{"compound": "cubic Ni4YMg", "space_group": "F-43m", "system": "neutral nickel on the yttrium site, 24-atom cell", "method": "rVV10", "D(E) averaged from about 0.4 eV below to about 0.4 eV above EF [states/eV per atom]": 1.106}
{"compound": "ullmannite-type BiIrSe", "method": "rSCAN", "photon energy at which the absorption coefficient reaches 10 μm⁻¹ [eV]": 1.456, "reflectivity R(λ = 589 nm) [%]": 55.11, "n(589 nm)": 4.950, "extinction coefficient κ (λ = 589 nm)": 2.950, "n(193 nm)": 1.700, "extinction coefficient κ (λ = 193 nm)": 2.502}